Calculated properties

Q: What does PBEsol on HSE06 geometries give for the S-vacancy pair (SAs–VGa) in GaAs (charge -1, spin 1/2, about Cs symmetry, nucleus: As with 4 Ga at 2.45 to 2.50 Å, 4.17 Å from the atom with the most spin, mean of 2 alike) (remark: the isotropic part lacks core polarization; in a test radical the isotropic part was over 25% off the all-electron value)?
A: The Fermi contact hyperfine constant of ⁷⁵As is 15.5 MHz and the ⁷⁵As anisotropic HFCC (A∥ − A_iso)/2 is 14.7 MHz.